DFT results

Na interstitial near the SiO2/Si3N4 interface, 4.8 Å into the amorphous Si3N4 from interface 2, bonded to 1 H + 3 N at charge +1 by HSE06 (remark: one site in one model; shallow levels aren't counted) -> only stable charge state within the gap of amorphous Si3N4 1 e